rhombohedral Mg$_{2}$Cd$_{3}$SeTe$_{4}$ (#160) by vdW-DF3-opt1 => electron effective mass 0.09 m_e
triclinic Cs$_{2}$Sn$_{2}$Te$_{5}$S (#1) by GGA-PBEsol => electron effective mass 0.55 m_e
trigonal BaBeAsH (#156) by HSE06 hybrid DFT => electron effective mass 0.76 m_e
TiSn3S4Se4 (P3m1) by rev-vdW-DF2 (remark: doubtful: the gap is so narrow that the bands may be inverted) => electron effective mass 0.90 m_e